{"formula": "ErCoGe2 (erbium cobalt germanide)", "sg": "Cmcm, #63", "xc": "DFT (r2SCAN)", "CIELAB lightness L*": 69, "a*": 5, "b* (CIELAB color)": -2, "C* (CIELAB color)": 5}
{"formula": "intermetallic BaCaPd4", "sg": "F-43m, #216", "xc": "DFT (r2SCAN)", "CIELAB lightness L*": 81, "a*": -4, "b* (CIELAB color)": 15, "C* (CIELAB color)": 16}
{"formula": "intermetallic Sr2LaPd9", "sg": "P63/mmc, #194", "xc": "DFT (r2SCAN)", "CIELAB lightness L*": 79, "a*": 1, "b* (CIELAB color)": 2, "C* (CIELAB color)": 2}
{"formula": "intermetallic Ti2NbMo3", "sg": "Cmmm, #65", "xc": "DFT (r2SCAN)", "CIELAB lightness L*": 78, "a*": 1, "b* (CIELAB color)": -1, "C* (CIELAB color)": 1}
{"formula": "Ti4CuInC2", "sg": "P-6m2", "xc": "DFT (r2SCAN)", "CIELAB lightness L*": 73, "a*": -1, "b* (CIELAB color)": -1, "C* (CIELAB color)": 1}
{"formula": "Sc2Ni3Al5", "sg": "Cmc21", "xc": "DFT (r2SCAN)", "CIELAB lightness L*": 79, "a*": -2, "b* (CIELAB color)": 3, "C* (CIELAB color)": 3}
{"formula": "intermetallic YMg6Zn2", "sg": "P4/mmm, #123", "xc": "DFT (r2SCAN)", "CIELAB lightness L*": 90, "a*": 1, "b* (CIELAB color)": -4, "C* (CIELAB color)": 4}
{"formula": "intermetallic Ca2AuZn3", "sg": "Fmmm, #69", "xc": "DFT (r2SCAN)", "CIELAB lightness L*": 84, "a*": 2, "b* (CIELAB color)": 0.00, "C* (CIELAB color)": 2}